Relaxed structures from a DFT study of these cases:
- C on O's site with added H near the interface of amorphous Al2O3 on amorphous InGaZnO4
- C on O's site near the interface of amorphous Al2O3 on amorphous InGaZnO4

They can include metastable forms and reference structures, such as a clean host or a free molecule. Learned potentials proposed many of the starting structures, and made any amorphous part.

A periodic cell (Al52CGa20In20O157Zn20, charge +4), relaxed in r2SCAN:
270
Lattice="11 0 0 0 11 0 0 0 25.6374" pbc="T T T"
O 0.272 10.097 0.146
Ga 8.348 3.666 0.22
O 7.528 9.533 0.273
In 2.602 3.94 0.535
Zn 3.572 0.472 0.62
Zn 6.896 0.326 0.714
O 5.656 7.203 0.67
Ga 5.7 5.303 1.049
In 9.412 9.167 1.006
O 9.014 5.208 1.126
In 10.949 6.117 1.136
In 3.52 7.49 1.051
O 1.325 7.78 1.096
O 5.807 3.192 1.216
O 3.842 5.369 1.352
O 9.097 2.521 1.531
Zn 10.982 2.694 1.494
O 3.28 9.791 1.551
O 3.325 2.112 1.809
Zn 1.391 9.786 1.767
O 0.977 4.28 2.112
O 0.791 1.066 2.343
O 5.715 0.287 2.364
O 9.588 7.546 2.434
Ga 5.244 2.093 2.538
O 8.871 10.622 2.507
O 6.399 5.584 2.818
Zn 8.411 5.859 2.892
O 4.254 7.647 3.071
Ga 10.385 0.308 3.267
Ga 2.288 1.733 3.307
Zn 8.7 2.903 3.335
In 4.279 9.776 3.363
O 0.993 6.644 3.523
O 0.394 9.68 3.49
O 7.079 2.029 3.783
Zn 4.928 4.727 3.823
Ga 10.702 7.923 3.849
Ga 1.311 4.826 3.864
In 7.302 10.912 4.016
O 4.52 2.769 4.14
Zn 2.782 7.112 4.218
O 2.983 0.279 4.255
O 9.405 4.43 4.273
In 6.007 7.278 4.303
O 3.15 5.192 4.427
O 6 9.357 4.421
O 1.543 2.941 4.471
O 9.934 1.512 4.577
O 7.981 6.933 4.874
Zn 1.543 10.024 5.103
O 2.964 8.763 5.168
Ga 6.059 2.625 5.255
O 6.374 4.401 5.345
Zn 10.705 3.272 5.461
O 10.613 8.076 5.644
O 8.412 10.251 5.693
O 0.849 4.931 5.808
Zn 4.019 0.44 5.919
O 5.931 0.948 5.934
In 8.343 5.111 5.937
In 2.772 3.853 6.052
O 5.024 6.703 6.11
In 9.796 0.62 6.518
In 8.705 8.254 6.502
O 0.595 10.606 6.638
Zn 0.325 6.553 6.714
O 2.701 1.641 6.752
In 3.85 8.13 6.981
O 9.901 2.708 7.193
O 4.42 3.72 7.294
Zn 5.678 5.247 7.283
O 4.44 10.164 7.267
O 9.438 6.32 7.393
In 6.596 10.682 7.543
O 1.705 7.692 7.636
O 7.483 4.407 7.722
O 7.111 8.639 7.733
C 1.964 1.852 7.778
O 1.673 3.137 7.849
Ga 0.816 9.341 7.94
O 8.487 0.485 8.145
In 8.078 2.572 8.576
O 6.168 1.813 8.665
Ga 4.517 2.561 8.725
O 10.124 9.108 8.702
Zn 8.406 5.582 8.998
In 0.004 3.268 9.136
O 4.198 8.291 9.089
Ga 4.014 10.202 9.144
O 5.88 6.036 9.164
O 2.033 9.877 9.255
O 3.777 1.031 9.471
In 6.357 8.096 9.62
Zn 1.748 0.796 9.705
Zn 2.266 7.798 9.651
O 5.919 10.222 9.675
O 10.865 1.314 9.829
O 9.166 3.887 9.882
In 9.403 10.925 10.006
O 4.196 3.635 10.231
Ga 9.985 7.947 10.185
O 8.315 7.074 10.26
Ga 4.758 5.373 10.431
Zn 6.109 0.986 10.533
O 0.564 7.112 10.479
O 8.017 1.393 10.63
O 1.208 4.051 10.615
O 3.265 6.508 10.782
Ga 2.722 3.157 11.335
O 9.72 9.392 11.363
O 2.127 1.473 11.598
In 8.968 2.749 11.829
In 1.478 5.766 11.825
O 3.375 9.382 11.866
O 5.55 5.963 12.026
Zn 7.643 6.284 12.043
Ga 4.277 7.613 12.001
O 5.905 8.545 12.012
O 5.223 1.24 12.215
O 8.347 4.578 12.543
Zn 4.938 10.371 12.515
O 2.881 4.377 12.669
O 10.149 1.308 12.796
Ga 0.991 1.274 12.999
Ga 9.775 8.92 13.134
O 8.301 7.746 13.266
Ga 2.225 9.114 13.298
O 3.211 7.281 13.447
O 0.527 8.198 13.393
Zn 4.457 4.974 13.479
O 0.296 5.535 13.562
Ga 5.936 2.038 13.663
O 7.798 2.192 13.753
Ga 6.695 8.471 13.795
O 1.458 10.752 13.887
O 5.923 3.847 13.981
Al 7.754 4.091 14.141
O 6.257 10.232 14.09
O 0.988 2.646 14.224
Al 0.032 4.08 14.461
Al 0.552 6.923 14.641
O 9.511 9.95 14.606
In 9.311 1.06 14.809
O 9.38 3.795 14.981
O 3.086 9.228 15.034
O 7.458 5.619 15.073
O 5.721 7.645 15.23
Al 3.62 7.517 15.295
O 5.335 1.488 15.358
O 4.153 5.726 15.365
O 1.952 6.724 15.631
Al 1.939 10.439 15.634
O 10.18 7.224 15.666
Al 6.182 10.966 15.69
O 3.08 3.411 15.816
Al 5.838 5.759 15.879
Al 1.418 2.535 16.064
O 0.714 4.312 16.105
Al 2.526 5.067 16.091
Al 8.603 6.51 16.14
Al 9.825 8.991 16.111
O 7.832 0.328 16.237
O 2.231 1.015 16.257
O 10.534 1.906 16.424
Al 4.61 2.786 16.394
O 8.172 8.286 16.367
O 0.472 9.674 16.356
Al 9.672 3.492 16.802
O 5.737 4.14 16.783
O 5.507 9.785 16.797
Al 6.508 8.275 16.946
O 8.012 2.8 17.322
O 8.883 5.126 17.259
O 3.909 7.692 17.263
O 6.66 6.442 17.391
Al 7.228 4.333 17.699
O 2.712 10.191 17.651
Al 7.887 1.131 17.809
O 2.525 5.242 17.85
Al 4.166 9.332 17.838
O 4.282 1.942 17.884
Al 2.632 1.069 18.117
O 1.522 2.588 18.056
Al 0.976 9.606 18.066
Al 2.724 6.902 18.347
O 10.3 3.492 18.546
O 10.164 9.101 18.498
O 6.459 0.542 18.642
Al 1.152 4.333 18.624
O 1.369 7.98 18.569
Al 10.908 1.792 18.726
O 6.737 8.545 18.723
O 9.335 0.819 18.762
O 0.876 0.209 18.865
O 0.094 5.754 18.864
Al 7.202 6.838 19.178
Al 9.438 5.068 19.257
Al 10.695 7.447 19.267
Al 5.088 1.55 19.43
O 7.442 4.787 19.384
O 8.939 6.865 19.353
O 4.527 9.379 19.622
Al 9.468 10.286 19.629
Al 6.371 10.006 19.785
O 3.352 0.906 19.854
O 3.445 6.77 19.945
O 1.879 4.273 20.317
O 5.907 2.883 20.388
O 5.935 6.452 20.369
O 0.469 1.9 20.526
O 7.992 10.176 20.508
Al 4.809 7.799 20.74
Al 0.967 0.202 20.765
Al 6.116 4.693 20.801
O 5.589 0.418 20.877
O 2.084 9.831 20.95
Al 3.783 10.512 20.922
O 9.762 4.704 20.976
O 0.125 7.492 20.987
Al 2.936 5.507 21.061
O 10.456 10.355 21.055
Al 1.324 3.055 21.467
O 6.133 8.85 21.461
Al 6.508 1.788 21.721
O 4.357 4.618 21.654
Al 0.047 5.795 21.841
Al 1.676 8.16 21.787
O 3.595 8.218 22.021
Al 7.559 9.596 22.112
O 8.175 2.338 22.191
O 1.816 6.287 22.172
O 7.156 4.873 22.314
O 2.72 2.435 22.43
Al 8.824 4.165 22.406
O 0.491 3.999 22.648
O 3.935 10.914 22.723
O 0.936 0.447 22.778
Al 10.48 10.069 22.788
Al 4.118 3.409 22.923
O 8.997 8.963 22.912
O 7.059 0.106 23.07
O 5.58 2.422 23.116
O 9.801 5.953 23.112
Al 2.574 0.855 23.243
O 0.723 8.823 23.259
Al 4.143 7.897 23.643
Al 8.382 1.394 23.7
Al 6.561 5.75 23.742
O 5 6.415 23.657
Al 5.379 10.818 23.749
Al 9.238 7.421 23.793
O 9.789 0.36 23.973
O 9.27 3.607 24.158
O 5.367 9.118 24.247
Al 0.044 3.884 24.307
O 7.56 7.142 24.277
O 4.015 3.455 24.699
Al 0.451 0.673 24.764
O 2.805 8.064 24.752
O 2.256 0.623 24.913
Al 5.7 2.676 25.038
Al 1.024 8.425 24.995
O 7.471 1.942 25.145
O 6.663 4.566 25.113
O 5.203 0.815 25.217
O 0.426 2.401 25.229
O 0.977 5.035 25.247
O 10.243 7.731 25.231
Al 6.543 8.239 25.247

A periodic cell (Al52CGa20In20O157Zn20, charge +4), relaxed in r2SCAN:
270
Lattice="11 0 0 0 11 0 0 0 25.6374" pbc="T T T"
O 0.273 10.123 0.121
Ga 8.322 3.678 0.184
O 7.522 9.532 0.302
In 2.553 3.976 0.475
Zn 3.541 0.465 0.625
Zn 6.881 0.338 0.685
O 5.664 7.191 0.674
In 3.539 7.537 1.037
O 1.343 7.823 1.033
In 9.426 9.148 0.978
O 9.01 5.201 1.073
Ga 5.65 5.292 1.098
In 10.94 6.159 1.114
O 5.801 3.191 1.227
O 3.785 5.4 1.318
O 9.061 2.478 1.466
Zn 10.952 2.637 1.472
O 3.292 9.841 1.635
Zn 1.392 9.771 1.744
O 3.289 2.101 1.839
O 0.955 4.224 2.022
O 0.833 1.054 2.335
O 5.781 0.33 2.387
O 9.577 7.53 2.433
Ga 5.119 2.079 2.478
O 8.942 10.591 2.477
O 6.333 5.554 2.868
Zn 8.373 5.8 2.85
O 4.294 7.697 3.055
Zn 8.571 2.783 3.23
Ga 10.459 0.255 3.256
O 1.025 6.67 3.305
Ga 2.273 1.754 3.377
O 0.424 9.633 3.483
In 4.226 9.819 3.487
Ga 1.279 4.841 3.717
Ga 10.719 7.856 3.865
In 7.399 10.754 3.911
Zn 4.873 4.709 4.032
O 7.275 1.803 4.144
O 4.627 2.712 4.131
O 9.128 4.357 4.139
Zn 2.772 7.117 4.118
In 6.024 7.297 4.278
O 2.983 0.368 4.425
O 1.497 2.977 4.483
O 3.043 5.215 4.476
O 5.975 9.407 4.523
O 10.013 1.421 4.561
O 7.988 6.947 4.872
O 2.943 8.756 5.093
Zn 1.511 9.997 5.121
Ga 6.117 2.579 5.303
Zn 10.534 3.25 5.254
O 6.29 4.385 5.446
O 0.398 5.06 5.396
O 10.686 8.045 5.658
O 8.363 10.23 5.762
In 8.335 5.105 5.909
Zn 3.916 0.692 6.136
O 5.035 6.741 6.074
In 2.2 4.194 6.19
In 9.813 0.64 6.521
In 8.79 8.2 6.518
O 5.808 1.305 6.554
O 0.664 10.683 6.668
In 3.82 8.139 6.926
O 3.081 2.333 6.985
Zn 0.332 6.344 6.987
O 9.891 2.722 7.079
O 4.378 10.175 7.212
O 4.078 4.233 7.318
Zn 5.757 5.411 7.325
O 9.401 6.298 7.416
In 6.661 10.514 7.36
O 1.745 7.711 7.587
C 3.956 3.013 7.654
O 7.474 4.434 7.71
O 7.113 8.501 7.685
O 1.245 4.735 7.939
Ga 0.857 9.35 7.909
O 8.435 0.532 8.134
In 8.064 2.587 8.489
O 10.13 9.092 8.619
In 0.174 3.349 8.99
Zn 8.477 5.505 9.034
O 4.249 8.266 9.06
Ga 4.083 10.135 9.119
O 5.835 6.004 9.226
Ga 4.657 2.353 9.344
O 2.017 9.775 9.302
O 0.212 1.255 9.387
O 6.021 10.26 9.529
O 3.696 0.841 9.605
O 6.395 2.379 9.643
Zn 2.257 7.71 9.582
In 6.384 8.076 9.62
O 9.254 3.772 9.801
In 9.679 10.935 9.852
Zn 1.841 0.552 10.144
Ga 9.973 7.93 10.134
O 8.313 7.052 10.241
O 0.512 7.021 10.368
O 3.97 3.671 10.461
Ga 4.699 5.355 10.485
Zn 6.523 0.729 10.741
O 8.374 1.102 10.845
O 3.208 6.521 10.816
O 0.948 3.872 10.906
O 9.868 9.391 11.291
Ga 2.551 3.194 11.593
O 2.204 1.434 11.841
In 9.053 2.787 11.769
In 1.354 5.765 11.805
O 5.879 8.591 11.943
O 3.32 9.419 11.902
O 5.52 6.001 12.047
Zn 7.622 6.278 12.039
Ga 4.25 7.649 11.985
O 5.309 1.205 12.192
O 8.354 4.579 12.508
Zn 4.841 10.411 12.563
O 2.759 4.498 12.835
O 10.202 1.396 12.871
Ga 9.791 8.937 13.062
Ga 0.992 1.244 13.18
O 8.284 7.794 13.191
O 0.53 8.164 13.375
Ga 2.223 9.088 13.367
Zn 4.434 5.023 13.491
O 3.269 7.333 13.486
Ga 5.934 2.065 13.646
O 0.214 5.534 13.575
O 7.789 2.212 13.731
Ga 6.674 8.489 13.749
O 5.91 3.877 13.959
O 1.413 10.691 13.988
Al 7.761 4.091 14.111
O 6.211 10.23 14.084
O 1.042 2.675 14.298
Al 0.03 4.076 14.483
O 9.507 9.968 14.534
Al 0.53 6.905 14.644
In 9.277 1.091 14.806
O 9.375 3.764 14.983
O 7.476 5.624 15.052
O 3.089 9.232 15.097
O 5.736 7.655 15.219
O 5.327 1.507 15.347
Al 3.637 7.523 15.317
O 4.161 5.738 15.398
O 1.946 6.724 15.615
O 10.156 7.229 15.654
Al 1.932 10.417 15.725
Al 6.159 10.976 15.678
O 3.08 3.424 15.856
Al 5.857 5.757 15.863
Al 9.805 9 16.015
Al 1.424 2.552 16.115
O 0.692 4.327 16.142
Al 2.527 5.08 16.097
O 7.817 0.324 16.224
Al 8.582 6.521 16.162
O 2.224 1.02 16.286
Al 4.611 2.791 16.405
O 8.174 8.319 16.362
O 0.42 9.674 16.399
O 10.534 1.902 16.456
Al 9.676 3.494 16.807
O 5.749 4.142 16.779
O 5.491 9.8 16.797
Al 6.507 8.297 16.931
O 8.015 2.786 17.323
O 8.877 5.12 17.259
O 3.912 7.691 17.276
O 6.69 6.46 17.365
Al 7.234 4.312 17.701
O 2.677 10.176 17.656
Al 7.883 1.118 17.806
Al 4.15 9.337 17.835
O 4.279 1.936 17.89
O 2.514 5.255 17.857
Al 2.618 1.069 18.137
O 1.52 2.6 18.077
Al 0.927 9.598 18.111
Al 2.719 6.909 18.356
O 6.455 0.54 18.647
O 10.289 3.497 18.558
Al 1.14 4.348 18.625
O 1.362 7.974 18.59
O 10.173 9.102 18.608
Al 10.892 1.795 18.719
O 6.729 8.552 18.716
O 9.323 0.816 18.771
O 0.87 0.223 18.877
O 0.08 5.76 18.879
Al 7.192 6.845 19.166
Al 9.428 5.068 19.259
Al 10.678 7.449 19.294
Al 5.079 1.543 19.434
O 7.43 4.777 19.383
O 8.923 6.859 19.357
O 4.516 9.38 19.618
Al 9.45 10.302 19.667
Al 6.36 10.006 19.785
O 3.342 0.9 19.862
O 3.44 6.775 19.954
O 1.873 4.288 20.319
O 5.886 2.88 20.393
O 5.926 6.451 20.35
O 0.454 1.914 20.532
O 7.969 10.187 20.526
Al 4.804 7.8 20.73
Al 0.949 0.22 20.775
Al 6.102 4.694 20.793
O 5.572 0.41 20.879
Al 3.767 10.498 20.93
O 9.748 4.711 20.982
O 0.103 7.486 21.014
O 2.058 9.841 20.951
Al 2.928 5.516 21.067
O 10.432 10.397 21.09
Al 1.321 3.065 21.46
O 6.125 8.841 21.462
Al 6.491 1.777 21.719
O 4.351 4.627 21.656
Al 1.663 8.168 21.782
Al 0.046 5.79 21.853
O 3.59 8.253 22.004
Al 7.537 9.603 22.127
O 8.155 2.345 22.16
O 1.819 6.304 22.181
O 7.134 4.88 22.315
O 2.717 2.439 22.417
Al 8.791 4.157 22.381
O 0.501 4.017 22.641
O 3.926 10.915 22.733
O 0.931 0.466 22.8
Al 10.459 10.082 22.807
Al 4.11 3.411 22.912
O 8.98 8.968 22.926
O 7.048 0.127 23.068
O 5.562 2.416 23.116
O 9.802 5.934 23.137
Al 2.574 0.87 23.244
O 0.714 8.84 23.247
O 4.99 6.446 23.644
Al 4.157 7.94 23.621
Al 8.386 1.44 23.689
Al 6.538 5.756 23.748
Al 9.23 7.415 23.786
Al 5.374 10.842 23.754
O 9.773 0.386 23.976
O 9.245 3.566 24.12
O 5.394 9.138 24.245
Al 0.01 3.927 24.287
O 7.557 7.136 24.282
Al 0.448 0.706 24.74
O 3.997 3.461 24.692
O 2.837 8.151 24.738
O 2.252 0.665 24.917
Al 5.685 2.693 25.033
Al 1.042 8.46 24.966
O 7.44 1.956 25.123
O 6.626 4.564 25.114
O 5.179 0.827 25.231
O 0.426 2.441 25.206
O 0.944 5.094 25.206
O 10.245 7.743 25.212
Al 6.547 8.238 25.255

A periodic cell (Al52CGa20In20O157Zn20, charge +4), relaxed in r2SCAN:
270
Lattice="11 0 0 0 11 0 0 0 25.6374" pbc="T T T"
O 0.284 10.132 0.144
Ga 8.341 3.681 0.244
O 7.546 9.571 0.253
In 2.607 3.955 0.538
Zn 3.587 0.532 0.639
O 5.664 7.245 0.628
Zn 6.914 0.353 0.729
Ga 5.704 5.349 1.004
In 3.544 7.539 1.023
In 9.424 9.22 0.99
O 9.034 5.235 1.11
In 10.971 6.153 1.121
O 1.352 7.822 1.086
O 5.836 3.221 1.228
O 3.853 5.415 1.295
Zn 10.956 2.708 1.511
O 3.303 9.835 1.548
O 9.069 2.552 1.581
O 3.356 2.157 1.806
Zn 1.415 9.836 1.76
O 0.969 4.288 2.078
O 0.808 1.091 2.348
O 5.753 0.319 2.384
O 9.591 7.598 2.396
O 8.867 10.652 2.519
Ga 5.349 2.14 2.605
O 6.417 5.644 2.756
Zn 8.4 5.947 2.829
O 4.298 7.693 3.037
Ga 10.392 0.333 3.259
Ga 2.332 1.753 3.295
Zn 8.663 2.93 3.398
In 4.32 9.809 3.353
O 0.962 6.657 3.464
O 0.407 9.707 3.479
Zn 4.971 4.758 3.736
Ga 1.268 4.842 3.819
Ga 10.706 7.957 3.812
O 7.019 2.101 3.865
O 4.495 2.825 4.14
Zn 2.771 7.149 4.105
In 7.297 10.985 4.058
O 3.157 5.245 4.243
O 3.017 0.297 4.257
O 9.553 4.389 4.292
In 6.024 7.293 4.31
O 1.582 2.966 4.45
O 6.023 9.378 4.446
O 9.938 1.496 4.596
O 8.03 6.924 4.79
O 2.965 8.757 5.126
Zn 1.572 10.051 5.083
O 6.464 4.466 5.245
Ga 5.902 2.722 5.439
Zn 10.81 3.225 5.495
O 10.648 8.072 5.612
O 8.404 10.253 5.726
O 0.952 4.948 5.785
O 5.941 0.942 5.947
In 2.885 3.963 5.886
In 8.398 5.092 5.87
Zn 4.028 0.452 5.955
O 4.99 6.639 6.067
In 8.751 8.22 6.439
In 9.85 0.593 6.522
O 0.641 10.576 6.647
O 2.577 1.562 6.719
Zn 0.361 6.536 6.672
O 4.621 3.513 6.926
In 3.841 8.095 6.92
O 10.047 2.639 7.224
Zn 5.716 5.166 7.219
O 9.483 6.278 7.341
O 4.442 10.123 7.278
In 6.652 10.581 7.459
O 1.727 7.653 7.592
O 7.075 8.497 7.559
O 7.561 4.326 7.667
C 2.694 2.236 7.777
O 1.903 3.272 7.889
Ga 0.832 9.31 7.936
O 8.505 0.476 8.132
In 8.021 2.511 8.588
O 10.112 9.045 8.645
O 6.092 1.743 8.742
Ga 4.354 2.257 8.846
Zn 8.592 5.444 8.945
In 0.126 3.027 9.083
O 5.823 5.875 9.093
O 4.26 8.15 9.05
Ga 4.135 10.015 9.164
O 2.054 9.678 9.286
In 6.413 7.919 9.455
O 0.207 1.007 9.609
Zn 2.244 7.655 9.581
O 6.104 10.052 9.588
O 3.861 0.678 9.834
O 9.272 3.74 9.841
In 9.508 10.896 9.951
Ga 9.967 7.883 10.127
O 4.13 3.535 10.224
O 8.312 6.967 10.182
Zn 1.933 0.335 10.284
Ga 4.712 5.28 10.399
O 0.505 6.971 10.395
Zn 6.192 0.794 10.542
O 8.106 1.323 10.614
O 1.136 3.868 10.689
O 3.221 6.443 10.769
O 9.752 9.333 11.306
Ga 2.709 3.106 11.401
O 2.213 1.426 11.842
In 8.96 2.746 11.83
In 1.411 5.676 11.778
O 3.305 9.386 11.872
O 5.526 5.935 11.959
Zn 7.595 6.271 12.01
Ga 4.242 7.587 11.967
O 5.833 8.541 12.067
O 5.315 1.184 12.214
O 8.329 4.574 12.521
Zn 4.89 10.353 12.547
O 2.87 4.382 12.675
O 10.159 1.302 12.778
Ga 0.967 1.246 13.139
Ga 9.756 8.882 13.084
O 8.261 7.74 13.216
Ga 2.209 9.078 13.335
O 0.511 8.161 13.363
Zn 4.453 4.983 13.477
O 0.279 5.502 13.547
O 3.229 7.275 13.454
Ga 5.946 2.02 13.67
O 7.81 2.193 13.752
Ga 6.66 8.465 13.797
O 5.917 3.837 13.956
O 1.401 10.693 13.96
Al 7.743 4.098 14.131
O 6.247 10.226 14.12
O 0.979 2.656 14.275
Al 0.013 4.079 14.491
O 9.496 9.935 14.546
Al 0.545 6.893 14.615
In 9.288 1.044 14.813
O 9.36 3.806 14.988
O 7.439 5.619 15.069
O 3.073 9.21 15.059
Al 3.622 7.502 15.302
O 5.713 7.639 15.254
O 5.34 1.493 15.373
O 4.149 5.712 15.37
O 1.94 6.709 15.614
O 10.157 7.204 15.618
Al 1.926 10.405 15.7
Al 6.172 10.963 15.713
O 3.067 3.405 15.838
Al 5.83 5.76 15.896
Al 9.809 8.972 16.031
Al 1.403 2.535 16.103
O 0.695 4.318 16.132
Al 2.516 5.063 16.101
Al 8.589 6.497 16.144
O 7.833 0.309 16.249
O 2.206 1.006 16.276
O 10.512 1.903 16.418
Al 4.6 2.781 16.412
O 8.175 8.283 16.368
O 0.423 9.658 16.392
Al 9.656 3.486 16.812
O 5.729 4.138 16.793
O 5.492 9.78 16.814
Al 6.509 8.277 16.955
O 8 2.788 17.324
O 8.872 5.119 17.262
O 3.897 7.677 17.27
O 6.666 6.442 17.397
O 2.68 10.167 17.643
Al 7.222 4.321 17.711
Al 7.887 1.121 17.821
Al 4.146 9.32 17.844
O 4.266 1.93 17.898
O 2.517 5.241 17.858
Al 2.612 1.057 18.138
O 1.507 2.59 18.071
Al 0.934 9.593 18.108
Al 2.719 6.896 18.365
O 6.453 0.537 18.645
O 10.283 3.488 18.557
Al 1.144 4.339 18.636
O 1.364 7.968 18.588
O 10.175 9.098 18.6
O 6.745 8.545 18.728
O 9.333 0.822 18.78
Al 10.898 1.797 18.76
O 0.876 0.218 18.879
O 0.083 5.752 18.877
Al 7.202 6.839 19.186
Al 9.431 5.063 19.274
Al 10.686 7.443 19.301
Al 5.078 1.537 19.444
O 7.443 4.771 19.394
O 8.933 6.854 19.371
O 4.52 9.37 19.62
Al 9.462 10.301 19.67
Al 6.365 10.001 19.793
O 3.34 0.888 19.867
O 3.449 6.765 19.957
O 1.878 4.282 20.328
O 5.904 2.869 20.397
O 5.934 6.443 20.364
O 0.47 1.913 20.544
O 7.979 10.197 20.525
Al 4.815 7.794 20.741
Al 0.968 0.216 20.788
Al 6.116 4.684 20.805
O 5.578 0.404 20.881
Al 3.774 10.488 20.941
O 9.768 4.708 20.993
O 0.118 7.483 21.018
O 2.064 9.83 20.953
Al 2.941 5.509 21.077
O 10.445 10.398 21.091
Al 1.331 3.065 21.482
O 6.143 8.842 21.455
Al 6.516 1.768 21.73
O 4.364 4.617 21.658
Al 1.671 8.168 21.799
Al 0.058 5.791 21.866
O 3.6 8.258 22.007
Al 7.552 9.611 22.128
O 8.18 2.355 22.182
O 1.831 6.3 22.188
O 7.159 4.883 22.311
O 2.73 2.448 22.435
Al 8.819 4.166 22.409
O 0.501 4.011 22.662
O 3.933 10.925 22.736
O 0.947 0.469 22.796
Al 10.476 10.095 22.814
Al 4.132 3.411 22.93
O 8.996 8.984 22.926
O 7.064 0.143 23.06
O 5.585 2.414 23.123
O 9.812 5.949 23.141
Al 2.583 0.876 23.258
O 0.722 8.845 23.263
O 5.011 6.453 23.618
Al 4.162 7.94 23.627
Al 8.408 1.453 23.712
Al 6.566 5.778 23.727
Al 9.256 7.435 23.796
Al 5.387 10.863 23.753
O 9.795 0.393 23.99
O 9.264 3.588 24.159
O 5.396 9.154 24.221
Al 0.037 3.913 24.318
O 7.573 7.161 24.266
O 4.029 3.469 24.703
O 2.823 8.116 24.732
Al 0.462 0.711 24.771
O 2.265 0.669 24.93
Al 1.04 8.46 24.994
Al 5.706 2.691 25.054
O 6.665 4.593 25.099
O 5.217 0.837 25.232
O 7.477 1.967 25.158
O 0.419 2.433 25.246
O 0.989 5.068 25.233
O 10.259 7.762 25.229
Al 6.567 8.279 25.224
